First-principles data

formula; space group; system; method; result
orthorhombic GeHfTe4; Cmc21; -; r²SCAN+rVV10; vdW-corrected r2SCAN phonon thermal conductivity κph in the direction of best heat conduction at room temperature 6.4 W/(m K)
beta-BiI; -; temperature: 300; r²SCAN+rVV10; "vdW-corrected r2SCAN phonon thermal conductivity κph in the direction of best heat conduction at room temperature 1.9 W/(m K); isotopically pure average lattice thermal conductivity at room temperature (r2SCAN, BTE) 0.94 W/(m K); four-phonon scattering rate of heat-carrying phonons normalized to their total rate at room temperature (Boltzmann equation, r2SCAN functional) 15.0 %; mean free path above which phonons carry half of the heat at room temperature (Boltzmann transport, r²SCAN) 15.2 nm; lattice thermal conductivity κa at room temperature from r2SCAN BTE calculations 0.48 W/(m K); b-axis κl at room temperature obtained by solving the BTE with the r²SCAN functional 1.94 W/(m K)"
monoclinic GeSbSe; C2/m; -; r²SCAN+rVV10; vdW-corrected r2SCAN phonon thermal conductivity κph in the direction of best heat conduction at room temperature 5.8 W/(m K)
rhombohedral AlSeSi; R-3m; temperature: 300; r²SCAN+rVV10; "vdW-corrected r2SCAN phonon thermal conductivity κph in the direction of best heat conduction at room temperature 37.4 W/(m K); isotopically pure average lattice thermal conductivity at room temperature (r2SCAN, BTE) 28.44 W/(m K); four-phonon scattering rate of heat-carrying phonons normalized to their total rate at room temperature (Boltzmann equation, r2SCAN functional) 7.4 %; mean free path above which phonons carry half of the heat at room temperature (Boltzmann transport, r²SCAN) 92.5 nm; lattice thermal conductivity κa at room temperature from r2SCAN BTE calculations 37.43 W/(m K); b-axis κl at room temperature obtained by solving the BTE with the r²SCAN functional 37.43 W/(m K)"
Sb2Te2Se; P-3m1; temperature: 300; r²SCAN+rVV10; "vdW-corrected r2SCAN phonon thermal conductivity κph in the direction of best heat conduction at room temperature 2.7 W/(m K); isotopically pure average lattice thermal conductivity at room temperature (r2SCAN, BTE) 2.04 W/(m K); four-phonon scattering rate of heat-carrying phonons normalized to their total rate at room temperature (Boltzmann equation, r2SCAN functional) 9.2 %; mean free path above which phonons carry half of the heat at room temperature (Boltzmann transport, r²SCAN) 25.4 nm; lattice thermal conductivity κa at room temperature from r2SCAN BTE calculations 2.73 W/(m K); b-axis κl at room temperature obtained by solving the BTE with the r²SCAN functional 2.73 W/(m K)"
monoclinic P4S6; P21/c; -; r²SCAN+rVV10; vdW-corrected r2SCAN phonon thermal conductivity κph in the direction of best heat conduction at room temperature 0.60 W/(m K)
trigonal Mo2S4Se2Si; P-3m1; temperature: 300; r²SCAN+rVV10; "vdW-corrected r2SCAN phonon thermal conductivity κph in the direction of best heat conduction at room temperature 55.7 W/(m K); isotopically pure average lattice thermal conductivity at room temperature (r2SCAN, BTE) 41.39 W/(m K); four-phonon scattering rate of heat-carrying phonons normalized to their total rate at room temperature (Boltzmann equation, r2SCAN functional) 2.2 %; mean free path above which phonons carry half of the heat at room temperature (Boltzmann transport, r²SCAN) 116.6 nm; lattice thermal conductivity κa at room temperature from r2SCAN BTE calculations 55.73 W/(m K); b-axis κl at room temperature obtained by solving the BTE with the r²SCAN functional 55.73 W/(m K)"
orthorhombic MoNb2SiTe6; Pnma; temperature: 300; r²SCAN+rVV10; "vdW-corrected r2SCAN phonon thermal conductivity κph in the direction of best heat conduction at room temperature 15.3 W/(m K); isotopically pure average lattice thermal conductivity at room temperature (r2SCAN, BTE) 10.48 W/(m K); four-phonon scattering rate of heat-carrying phonons normalized to their total rate at room temperature (Boltzmann equation, r2SCAN functional) 2.0 %; mean free path above which phonons carry half of the heat at room temperature (Boltzmann transport, r²SCAN) 122.8 nm; lattice thermal conductivity κa at room temperature from r2SCAN BTE calculations 15.34 W/(m K); b-axis κl at room temperature obtained by solving the BTE with the r²SCAN functional 1.52 W/(m K)"
ScSeBr; Pmmn; temperature: 300; r²SCAN+rVV10; "vdW-corrected r2SCAN phonon thermal conductivity κph in the direction of best heat conduction at room temperature 8.3 W/(m K); isotopically pure average lattice thermal conductivity at room temperature (r2SCAN, BTE) 5.00 W/(m K); four-phonon scattering rate of heat-carrying phonons normalized to their total rate at room temperature (Boltzmann equation, r2SCAN functional) 11.2 %; mean free path above which phonons carry half of the heat at room temperature (Boltzmann transport, r²SCAN) 18.5 nm; lattice thermal conductivity κa at room temperature from r2SCAN BTE calculations 8.32 W/(m K); b-axis κl at room temperature obtained by solving the BTE with the r²SCAN functional 5.78 W/(m K)"
GeNb2Te4; P21/c; temperature: 300; r²SCAN+rVV10; "vdW-corrected r2SCAN phonon thermal conductivity κph in the direction of best heat conduction at room temperature 13.5 W/(m K); isotopically pure average lattice thermal conductivity at room temperature (r2SCAN, BTE) 9.46 W/(m K); four-phonon scattering rate of heat-carrying phonons normalized to their total rate at room temperature (Boltzmann equation, r2SCAN functional) 3.0 %; mean free path above which phonons carry half of the heat at room temperature (Boltzmann transport, r²SCAN) 86.7 nm; lattice thermal conductivity κa at room temperature from r2SCAN BTE calculations 13.51 W/(m K); b-axis κl at room temperature obtained by solving the BTE with the r²SCAN functional 12.98 W/(m K)"
trigonal PtS4Se4Sn3; P-3m1; temperature: 300; r²SCAN+rVV10; "vdW-corrected r2SCAN phonon thermal conductivity κph in the direction of best heat conduction at room temperature 18.5 W/(m K); isotopically pure average lattice thermal conductivity at room temperature (r2SCAN, BTE) 13.04 W/(m K); four-phonon scattering rate of heat-carrying phonons normalized to their total rate at room temperature (Boltzmann equation, r2SCAN functional) 4.3 %; mean free path above which phonons carry half of the heat at room temperature (Boltzmann transport, r²SCAN) 72.2 nm; lattice thermal conductivity κa at room temperature from r2SCAN BTE calculations 18.54 W/(m K); b-axis κl at room temperature obtained by solving the BTE with the r²SCAN functional 18.54 W/(m K)"
GaSiSe; P-3m1; temperature: 300; r²SCAN+D4; "vdW-corrected r2SCAN phonon thermal conductivity κph in the direction of best heat conduction at room temperature 41.1 W/(m K); isotopically pure average lattice thermal conductivity at room temperature (r2SCAN, BTE) 30.72 W/(m K); four-phonon scattering rate of heat-carrying phonons normalized to their total rate at room temperature (Boltzmann equation, r2SCAN functional) 11.3 %; mean free path above which phonons carry half of the heat at room temperature (Boltzmann transport, r²SCAN) 189.6 nm; lattice thermal conductivity κa at room temperature from r2SCAN BTE calculations 41.11 W/(m K); b-axis κl at room temperature obtained by solving the BTE with the r²SCAN functional 41.11 W/(m K)"